Computed values

According to r²SCAN, Y2RuIrZn (Imm2) has an elastic constant C44 of 24.2 GPa, an elastic constant C55 of 42.0 GPa and an elastic constant C66 of 49.7 GPa.